Calculated properties

1. Cs3ScF6 (space group Fm-3m): DD-PBE0 calculated Eg^dir 11.18 eV, median optical transition energy 17.95 eV